compound & symmetry & system & method & remark & result \\
\hline
monoclinic HfO2 & P21/c & Na on Hf's site, net spin 1 μB at charge 0 and 0 μB at charge -1, in a metastable form at charge -1 & HSE06 + one-dimensional multiphonon theory & the carrier changes its orbital on the way; one vibration describes it poorly; the host also self-traps holes; from an extrapolated curve; near or past the s-wave limit, so it only shows fast capture; such values missed their lab check badly, and real capture can be far faster & direct multiphonon capture cross-section at 300 K (hole capture at charge -1) 4e-12 cm²; direct multiphonon capture cross-section at 150 K (hole capture at charge -1) 8.8e-12 cm²; direct multiphonon capture cross-section at 450 K (hole capture at charge -1) 2.4e-12 cm²; direct multiphonon capture coefficient at 300 K (hole capture at charge -1) 2.6e-05 cm³/s; activation energy of the capture cross-section near 300 K (hole capture at charge -1) -0.03 eV \\
beta-Ga2O3 & C2/m & Tc on Ga's site, on the Ga site with 6 O neighbours at a mean 2.00 Å, net spin 3 μB at charge +1 and 2 μB at charge 0 & HSE06 + one-dimensional multiphonon theory & other routes probably dominate; such values missed their lab check badly, and real capture can be far faster & direct multiphonon capture cross-section at 300 K (electron capture at charge +1) 1.1e-15 cm²; direct multiphonon capture cross-section at 150 K (electron capture at charge +1) 2.3e-15 cm²; direct multiphonon capture cross-section at 450 K (electron capture at charge +1) 6.6e-16 cm²; direct multiphonon capture coefficient at 300 K (electron capture at charge +1) 2.4e-08 cm³/s; activation energy of the capture cross-section near 300 K (electron capture at charge +1) -0.03 eV \\
wurtzite GaN & - & Ga vacancy (V$_\text{Ga}$), total magnetic moment 2 μB for q = -1 and 1 μB for q = -2 & r2SCAN + one-dimensional multiphonon theory with HSE06 coupling & from an extrapolated curve; other routes probably dominate; such values missed their lab check badly, and real capture can be far faster & direct multiphonon capture cross-section at 300 K (hole capture at charge -2) 7.3e-20 cm² \\
4H-SiC & P6$_{3}$mc & F–vacancy complex (F$_\text{C}$–V$_\text{Si}$), hk configuration, C(h) and Si(k) sites, total magnetic moment 1 μ_B for q = 0 and 0 μ_B for q = -1 & DD-r2SCAN + one-dimensional multiphonon theory with HSE06 coupling & such values missed their lab check badly, and real capture can be far faster & direct multiphonon capture cross-section at 300 K (electron capture at charge 0) 9.8e-20 cm² \\
beta-Si$_{3}$N$_{4}$ & - & N-site Sb (Sb$_\text{N}$), nitrogen site having 3 silicon neighbours, mean distance 1.74 Å, excess of spin-up over spin-down worth 1 μB at charge -1 and 0 μB at charge -2, charge -2 relaxed to a metastable form & HISS + one-dimensional multiphonon theory with HSE06 coupling & it has rearranged away from the named sites; one charge is never the lowest (negative U); such values missed their lab check badly, and real capture can be far faster & direct multiphonon capture cross-section at 300 K (electron capture at charge -1) 1.1e-16 cm² \\
InGaZnO$_{4}$ & P2/m & Ga-site Hg (Hg$_\text{Ga}$), ordered cation arrangement, net magnetization 0 μB (q = +1), 1 μB (q = 0) & HSE06 + one-dimensional multiphonon theory & such values missed their lab check badly, and real capture can be far faster & direct multiphonon capture cross-section at 300 K (hole capture at charge 0) 3.2e-17 cm²; direct multiphonon capture cross-section at 150 K (hole capture at charge 0) 4.2e-17 cm²; direct multiphonon capture cross-section at 450 K (hole capture at charge 0) 2.8e-17 cm²; direct multiphonon capture coefficient at 300 K (hole capture at charge 0) 2.6e-10 cm³/s; activation energy of the capture cross-section near 300 K (hole capture at charge 0) -0.01 eV \\
diamond cubic Si & Fd-3m & Au on Si's site next to In on Si's site, net spin 1 μB at charge -1 and 0 μB at charge -2 & r2SCAN + one-dimensional multiphonon theory with HSE06 coupling & one charge would lose its carrier to a band; from an extrapolated curve; such values missed their lab check badly, and real capture can be far faster & direct multiphonon capture cross-section at 300 K (electron capture at charge -1) 5.7e-20 cm² \\
α-quartz SiO$_{2}$ & - & Pt in an interstitial position (Pt$_\text{i}$), N↑ − N↓ equivalent to 1 μB at q = -1 and 0 μB at q = -2, higher-lying local minimum at q = -2 & HISS + one-dimensional multiphonon theory with HSE06 coupling & one charge is never the lowest (negative U); the repulsion is overstated; such values missed their lab check badly, and real capture can be far faster & direct multiphonon capture cross-section at 300 K (electron capture at charge -1) 3.4e-18 cm² \\